Simulation summary

Within r2SCAN with HSE06 band edges, the Cu_Nb defect in B-diniobium pentoxide (C2/c) (in the growth that favours it most, with chemical potentials relative to the elements of -0.47 eV for Cu and -7.36 eV for Nb) (remark: not checked against measurements) is found to have an E_f(q = -3, EF = E_VBM) of 9.50 eV, an E_f(q = -4, EF = E_VBM) of 13.05 eV and a formation energy ΔEf with the Fermi level at the center of the bandgap of 3.19 eV.

CCHCCH(O)CH2CH2CC* → CCCH2CH2CH(C)O* + CHC* on Ir(100) was studied in rev-vdW-DF2, where its C···C distance in the TS, breaking bond equals 2.08 angstrom, its magnitude of the imaginary vibrational wavenumber at the saddle point, slab kept rigid equals 390 cm-1, its Q_ads^TS (Bader, net) equals -1.42 e and its zero-point vibrational energy correction to the forward reaction barrier equals -0.10 eV.

the gas-phase ligand exchange Pt(MeCp)(CH3)3 + TiCl4 → Pt(MeCp)(CH3)2Cl + Ti(CH3)Cl3 was studied in ωB97M-V//ωB97X-D3(BJ) (remark: not checked against measurements), where its ΔHr(T = 298 K) equals 73.2 kJ/mol, its Gibbs free energy of the products relative to the reactants at 100 °C and 1 bar equals 67.2 kJ/mol, its Gibbs free energy of the products relative to the reactants at 200 °C and 1 bar equals 65.0 kJ/mol, its Gibbs free energy of the products relative to the reactants at 300 °C and 1 bar equals 62.6 kJ/mol and its Gibbs free energy of the products relative to the reactants at 400 °C and 1 bar equals 60.1 kJ/mol.

Within r²SCAN, an O atom (bonded to 4 Zn; 3.28 Å from the defect) at an O vacancy holding one H (charge -1; as H on metal; the missing O was bonded to 5 Zn; nearest metals Zn at 1.8 Å, Zn at 1.9 Å, Zn at 2.1 Å, Zn at 2.2 Å and Zn at 2.3 Å) in amorphous In-Zn oxide (In:Zn = 1:2) (remark: not checked against measurements; a learned potential made the glass; it may ionize in a larger cell; metals trap two of the electrons, and in HSE06 such forms are almost never as stable as charge +1; without the cell's charged background, about 0.2 eV higher per unit of positive charge; with the core hole its sign may differ) is found to have an initial-state O 1s core-level binding energy shift relative to the O average in the defect-free film of -0.10 eV and an O 1s binding energy shift in the initial-state approximation, relative to the same atom without the defect of 0.07 eV.